Calculated properties

Q³ α-cristobalite SiO2(101) surface (4.9 SiOH nm⁻²), band of the Hf-O stretch of OH bonded to Hf (the highest in wavenumber of 3 such; one mode per cell) at the reacting site after the step O-Hf(C5H5)(OH)2* + H2O → O-Hf(OH)3* + CpH (earlier: HfCp(NMe2)3 binds at O-H and loses NMe2 as HNMe2, then H2O replaces the grafted group's NMe2 with OH, releasing HNMe2 (twice)), cell area 1.6 nm² / r2SCAN+rVV10 (remark: such values missed their lab check in r2SCAN+rVV10; the product may have lower forms; less sure, as it couples to atoms that were held) / harmonic frequency 707 1/cm / harmonic frequency with H replaced by D 687 1/cm